Computed values

With DFT-r2SCAN, we obtain for the Sb_P defect (site 2 of 2) in CsP2H3O6 (P-1) (1/4 substitution) a calculated largest eigenvalue gap in the neighborhood of the Fermi level of 4.124 eV and a calculated energy gap between occupied and unoccupied states of 4.124 eV.
With DFT-r2SCAN, we obtain for ZnSiPAs (I212121) a calculated largest eigenvalue gap in the neighborhood of the Fermi level of 1.407 eV and a calculated energy gap between occupied and unoccupied states of 1.407 eV.
With rMGGAC, we obtain for AlB4N5 (I-4) a calculated largest eigenvalue gap in the neighborhood of the Fermi level of 4.789 eV and a calculated energy gap between occupied and unoccupied states of 4.789 eV.
Calculations on the W_Si defect in Ba3SiO5 (tribarium silicate) (I4/mcm) (1/4 substitution) with DFT-PBEsol yield a calculated largest eigenvalue gap in the neighborhood of the Fermi level of 1.151 eV and a calculated energy gap between occupied and unoccupied states of 1.151 eV.